ordered Ag<sub>2</sub>TiSTe<sub>1.5</sub>Se<sub>0.5</sub> in P1, No. 1 was studied in DFT-LDA, where its formation energy per atom equals -0.5 eV atom⁻¹. Within vdW-DF-cx, ordered Mg<sub>0.5</sub>Hg<sub>0.5</sub>SnP<sub>2</sub> in I-4, No. 82 is found to have a formation energy per atom of -0.2 eV atom⁻¹. K2InBiI4Br2 in P1 was studied in GGA-PBEsol, where its formation energy per atom equals -1.1 eV atom⁻¹. LiK<sub>2</sub>BiCl<sub>6</sub> in R3, No. 146 was studied in GGA-PBEsol, where its formation energy per atom equals -1.6 eV atom⁻¹. ZrPdSi in Pnma was studied in r²SCAN, where its formation energy per atom equals -1.1 eV atom⁻¹. Within MACE-MPA-0+D3(BJ) (machine-learned potential), GaAlB2P4 in Amm2 is found to have a formation energy per atom of -0.2 eV atom⁻¹. Mg<sub>4</sub>Zn<sub>3</sub>In in P4/mmm, No. 123 was studied in GGA-PBEsol, where its formation energy per atom equals -0.1 eV atom⁻¹. Within PET-OMat-S (machine-learned potential), HfGaAl<sub>2</sub> in I4/mmm, No. 139 is found to have a formation energy per atom of -0.4 eV atom⁻¹. Within r²SCAN+SOC, Ta<sub>4</sub>AlW<sub>5</sub> in P4/mmm, No. 123 is found to have a formation energy per atom of 0.0 eV atom⁻¹. ScMoV<sub>4</sub> in F-43m, No. 216 was studied in PET-OMAD-S (machine-learned potential), where its formation energy per atom equals 0.1 eV atom⁻¹. Within r²SCAN, V<sub>3</sub>ZrS<sub>5</sub>Te<sub>3</sub> in P3m1, No. 156 (remark: doubtful: it includes the strain energy of another functional's geometry) is found to have a formation energy per atom of -0.9 eV atom⁻¹. YMnF<sub>6</sub> in Fm-3m, No. 225 was studied in DFT-LDA, where its formation energy per atom equals -3.4 eV atom⁻¹.